Simulation summary

- amorphous Si62Zr22Al16 oxynitride with 25% N: DFT-r2SCAN (remark: a learned potential made the glass) static dielectric constant 9.014
- non-crystalline Ti$_{0.37}$Hf$_{0.36}$Al$_{0.27}$O$_x$: DFT-r2SCAN (remark: a learned potential made the glass) static dielectric constant 18.428
- non-crystalline tin hafnium oxide (Hf/(Sn+Hf) = 0.27): DFT-r2SCAN (remark: a learned potential made the glass) static dielectric constant 16.326
- non-crystalline Si$_{0.61}$Ti$_{0.3}$Nb$_{0.09}$O$_x$: DFT-r2SCAN (remark: a learned potential made the glass) static dielectric constant 7.022
- non-crystalline Zr-Hf-O-N (cation ratio Zr:Hf = 60:40, N/(N+O) = 0.5): DFT-r2SCAN (remark: a learned potential made the glass) static dielectric constant 28.820
- non-crystalline B$_{0.427}$C$_{0.348}$N$_{0.225}$:H (11 at.% H, 3.148 g/cc): DFT-r2SCAN (remark: a learned potential made the glass) static dielectric constant 9.298
- non-crystalline Hf-Y-O-N (cation ratio Hf:Y = 79:21, N/(N+O) = 0.46): DFT-r2SCAN (remark: a learned potential made the glass) static dielectric constant 23.266
- non-crystalline Si-Ca-B-O-N (cation ratio Si:Ca:B = 51:39:10, N/(N+O) = 0.18): DFT-r2SCAN (remark: a learned potential made the glass) static dielectric constant 8.677
- non-crystalline silicon titanium oxide (Ti/(Si+Ti) = 0.11): DFT-r2SCAN (remark: a learned potential made the glass) static dielectric constant 4.398
- non-crystalline Ga$_{0.61}$Sn$_{0.29}$Ge$_{0.1}$O$_x$: DFT-r2SCAN (remark: a learned potential made the glass) static dielectric constant 12.176
- amorphous Si67B33 oxynitride with 14% N: DFT-r2SCAN (remark: a learned potential made the glass) static dielectric constant 4.184
- non-crystalline Ge–Te–Se (24 at.% Ge, 11 at.% Te and 65 at.% Se): DFT-r2SCAN (remark: a learned potential made the glass) static dielectric constant 9.725
- non-crystalline Al-La-Hf-O-N (cation ratio Al:La:Hf = 73:17:10, N/(N+O) = 0.29): DFT-r2SCAN (remark: a learned potential made the glass) static dielectric constant 13.966
- non-crystalline Hf-Si-Sc-O-N (cation ratio Hf:Si:Sc = 59:26:15, N/(N+O) = 0.43): DFT-r2SCAN (remark: a learned potential made the glass) static dielectric constant 18.016
- non-crystalline La-Zr-Al-Hf-O-N (cation ratio La:Zr:Al:Hf = 49:25:15:11, N/(N+O) = 0.06): DFT-r2SCAN (remark: a learned potential made the glass) static dielectric constant 21.487
- non-crystalline Zn$_{0.39}$Sn$_{0.34}$Ga$_{0.27}$O$_x$: DFT-r2SCAN (remark: a learned potential made the glass) static dielectric constant 13.618
- non-crystalline Ge–Te–Se (43 at.% Ge, 21 at.% Te and 36 at.% Se): DFT-r2SCAN (remark: a learned potential made the glass) static dielectric constant 19.720
- non-crystalline Ga$_{0.59}$Sn$_{0.41}$O$_x$: DFT-r2SCAN (remark: a learned potential made the glass) static dielectric constant 13.514
- non-crystalline Ge–Te–Se (28 at.% Ge, 26 at.% Te and 46 at.% Se): DFT-r2SCAN (remark: a learned potential made the glass) static dielectric constant 13.258
- non-crystalline hafnium titanium zirconium oxide (Ti/(Hf+Ti+Zr) = 0.14, Zr/(Hf+Ti+Zr) = 0.1): DFT-r2SCAN (remark: a learned potential made the glass) static dielectric constant 21.068
- non-crystalline Si-Ca-O-N (cation ratio Si:Ca = 94:6, N/(N+O) = 0.8): DFT-r2SCAN (remark: a learned potential made the glass) static dielectric constant 8.183
- non-crystalline Si$_{0.54}$Ge$_{0.22}$Ti$_{0.16}$B$_{0.08}$O$_x$: DFT-r2SCAN (remark: a learned potential made the glass) static dielectric constant 5.296
- non-crystalline Si$_{0.52}$B$_{0.29}$P$_{0.19}$O$_x$: DFT-r2SCAN (remark: a learned potential made the glass) static dielectric constant 3.974
- non-crystalline Ge–Sb–Se (35 at.% Ge, 14 at.% Sb and 51 at.% Se): DFT-r2SCAN (remark: a learned potential made the glass) static dielectric constant 18.374